LDA gives TiCu2Ga (Fm-3m) an electronic DOS in a window of about ±0.2 eV centered on the Fermi energy of 0.396 states/eV per atom, an average Fermi velocity of 5.211 10⁵ m/s, a modulus of rigidity (Hill average) of 54.02 GPa, a Hill-averaged Young's modulus of 146.3 GPa, a stiffness matrix element C11 of 192.2 GPa and a stiffness matrix element C12 of 155.2 GPa.
LAK predicts that D022 VAl3 ((001) biaxial strain, ε_∥ = +3%, ε_⊥ = 0) has an average Fermi velocity of 2.209 10⁵ m/s.